We ran HSE06 on DyTiSbO₆ (space group P312) and found that its highest principal lattice thermal conductivity at 300 K from the Peierls–Boltzmann equation with the HSE06 hybrid functional is 7.66 W/m·K.
We ran HSE06 on CuZn₂InSe₄ (space group I4̄2m) and found that its highest principal lattice thermal conductivity at 300 K from the Peierls–Boltzmann equation with the HSE06 hybrid functional is 8.06 W/m·K and its ΔκL/κL from natural to isotopically pure composition (HSE06, 300 K) is 1.26 %.